We ran LAK on r²SCAN geometries on a Zn atom (bonded to 4 O; 2.83 Å from the defect) at an O vacancy (charge +2; the missing O was bonded to 2 In and 1 Zn; nearest metals In at 2.0 Å, In at 2.1 Å, Zn at 2.8 Å, Zn at 3.5 Å and Ga at 3.6 Å) in am-InGaZnO$_{4}$ (remark: such values missed their lab check; a learned potential made the glass; includes a lasting rearrangement of the glass) and found that its ⁶⁷Zn quadrupole coupling constant (C_Q) is 15.2 MHz.